Calculated properties

(CH₃)₂NNH₂ adsorbed on the (111) surface of iridium precovered with 1.9 hfac per nm² (1.61 nm² cell, hfac: hexafluoroacetylacetonate) was studied in optB88-vdW//rev-vdW-DF2 (remark: the same calculation in rev-vdW-DF2 missed its lab check on clean surfaces; the clean surface's cell may differ in width), where its adsorption energy penalty vs. the clean surface (positive = weaker binding) equals -0.50 eV. Within rev-vdW-DF2, RuCp2 adsorbed on Ru(10-15) precovered with 8.9 NH per nm² (supercell area of 1.69 nm²) (remark: this method missed its lab check on clean surfaces; an adsorbed state may be short-lived; it binds differently on the clean surface) is found to have an adsorption energy penalty vs. the clean surface (positive = weaker binding) of 2.57 eV. AlH3(N(CH3)3) adsorbed on Rh(111) precovered with 2.5 Me-amd per nm² (1.57 nm² cell, Me-amd: N,N'-dimethylacetamidinate) was studied in optB88-vdW//rev-vdW-DF2 (remark: the same calculation in rev-vdW-DF2 missed its lab check on clean surfaces; it may split as it lands; the clean surface's cell may differ in width), where its adsorption energy penalty vs. the clean surface (positive = weaker binding) equals 0.71 eV. atomic H adsorbed on Al-terminated RuAl(100) precovered with 2.5 Me-amd per nm² (1.61 nm² cell, Me-amd: N,N'-dimethylacetamidinate) was studied in optB88-vdW//rev-vdW-DF2 (remark: the same calculation in rev-vdW-DF2 missed its lab check on clean surfaces; the clean surface's cell may differ in width), where its adsorption energy penalty vs. the clean surface (positive = weaker binding) equals -0.20 eV. Within r2SCAN+rVV10//rev-vdW-DF2, SiH2CH3 adsorbed on Si-terminated CoSi2(111) precovered with 2.7 Me-amd per nm² (1.49 nm² cell, Me-amd: N,N'-dimethylacetamidinate) (remark: the same calculation in rev-vdW-DF2 missed its lab check on clean surfaces; an adsorbed state may be short-lived; the layer has a lower arrangement that the search missed; the clean surface's cell may differ in width) is found to have an adsorption energy penalty vs. the clean surface (positive = weaker binding) of 0.08 eV. Within rev-vdW-DF2, the SiH₃N(CH₃)₂ adsorbate on a CoSi(100) slab with Co/Si termination and 1.9 preadsorbed C5H5 per nm² (supercell area of 1.56 nm²) (remark: this method missed its lab check on clean surfaces; it may split as it lands; an adsorbed state may be short-lived; the clean surface's cell may differ in width) is found to have an adsorption energy penalty vs. the clean surface (positive = weaker binding) of 0.17 eV. Within RPBE//rev-vdW-DF2, adsorbed Al(CH₃)₃ on CoAl(110) (mixed Al/Co termination, Cl precoverage 6.6 nm⁻²) (supercell area of 0.91 nm²) (remark: the same calculation in rev-vdW-DF2 missed its lab check on clean surfaces; an adsorbed state may be short-lived; it may split as it lands; it binds differently on the clean surface) is found to have an adsorption energy penalty vs. the clean surface (positive = weaker binding) of 0.37 eV. Within optB88-vdW//rev-vdW-DF2, Ni(CH2CHCH2)Cp adsorbed on Ni-terminated δ-Ni2Si(100) (axes b < a < c) precovered with 5.7 CH3 per nm² (supercell area of 1.05 nm²) (remark: the same calculation in rev-vdW-DF2 missed its lab check on clean surfaces; it binds differently on the clean surface) is found to have an adsorption energy penalty vs. the clean surface (positive = weaker binding) of 2.23 eV. Within optB88-vdW//rev-vdW-DF2, SiH₃SiHSiH₃ on Si-terminated tetragonal MoSi₂(112) with 1.8 C₆H₆ nm⁻² preadsorbed (supercell area of 1.65 nm²) (remark: the same calculation in rev-vdW-DF2 missed its lab check on clean surfaces; the clean surface's cell may differ in width) is found to have an adsorption energy penalty vs. the clean surface (positive = weaker binding) of 0.08 eV. SiH₃ adsorbed on the (110) face of molybdenum with an existing adlayer of 2.3 acac/nm² (1.75 nm² cell, acac: acetylacetonate) was studied in rev-vdW-DF2 (remark: this method missed its lab check on clean surfaces; the layer has a lower arrangement that the search missed; the clean surface's cell may differ in width), where its adsorption energy penalty vs. the clean surface (positive = weaker binding) equals 0.19 eV. RhCl(CO)2 adsorbed on Al/Rh-terminated RhAl(110) precovered with 5.9 Cl per nm² (1.01 nm² cell) was studied in r2SCAN+rVV10//rev-vdW-DF2 (remark: the same calculation in rev-vdW-DF2 missed its lab check on clean surfaces; an adsorbed state may be short-lived; it may split as it lands), where its adsorption energy penalty vs. the clean surface (positive = weaker binding) equals 1.43 eV. Within rev-vdW-DF2, Ni(CH3CH(CH3)NCHCHNC(CH3)CH3)(iPr-dad) adsorbed on Ni/Si-terminated NiSi(111) precovered with 13.0 Si per nm² (1.54 nm² cell, iPr-dad: 1,4-diisopropyl-1,4-diazabutadiene) (remark: this method missed its lab check on clean surfaces; the surface itself rearranges; the search may have missed a lower arrangement of the layer; the clean surface was searched harder than the layer) is found to have an adsorption energy penalty vs. the clean surface (positive = weaker binding) of 1.33 eV. MoO2Cl2 adsorbed on Si-terminated Mo3Si(110) precovered with 7.4 Cl per nm² (1.35 nm² cell) was studied in optB88-vdW//rev-vdW-DF2 (remark: the same calculation in rev-vdW-DF2 missed its lab check on clean surfaces; the layer rearranges into a higher form than its reference, and a lower one may exist; it may split as it lands), where its adsorption energy penalty vs. the clean surface (positive = weaker binding) equals 2.04 eV. Ru(CO)4 adsorbed on Ru/Si-terminated CsCl-type RuSi(110) precovered with 6.2 CH3 per nm² (0.97 nm² cell) was studied in optB88-vdW//rev-vdW-DF2 (remark: the same calculation in rev-vdW-DF2 missed its lab check on clean surfaces; the surface itself rearranges; an adsorbed state may be short-lived; it may split as it lands), where its adsorption energy penalty vs. the clean surface (positive = weaker binding) equals 0.67 eV. Within optB88-vdW//rev-vdW-DF2, Ni(dmap)2 adsorbed on Al/Ni-terminated NiAl(110) precovered with 7.3 CH3 per nm² (1.64 nm² cell, dmap: 1-dimethylamino-2-propoxide) (remark: the same calculation in rev-vdW-DF2 missed its lab check on clean surfaces; it binds differently on the clean surface) is found to have an adsorption energy penalty vs. the clean surface (positive = weaker binding) of 1.26 eV. a SiH₂I₂ adsorbate on Si-terminated NbSi₂(101̄2) bearing 16.3 F atoms nm⁻² (supercell area of 1.53 nm²) was studied in RPBE//rev-vdW-DF2 (remark: the same calculation in rev-vdW-DF2 missed its lab check on clean surfaces; the surface itself rearranges; it may split as it lands; an adsorbate has partly split; an adsorbed state may be short-lived; the layer has a lower arrangement that the search missed; may include a further rebuilding of the surface; it binds differently on the clean surface), where its adsorption energy penalty vs. the clean surface (positive = weaker binding) equals 0.53 eV. a SiHI₂ adsorbate on Si-terminated TaSi₂(101̄2) bearing 7.9 Br atoms nm⁻² (supercell area of 1.53 nm²) was studied in r2SCAN+rVV10//rev-vdW-DF2 (remark: the same calculation in rev-vdW-DF2 missed its lab check on clean surfaces; the surface itself rearranges; an adsorbed state may be short-lived; the layer has a lower arrangement that the search missed; may include a further rebuilding of the surface), where its adsorption energy penalty vs. the clean surface (positive = weaker binding) equals 1.59 eV.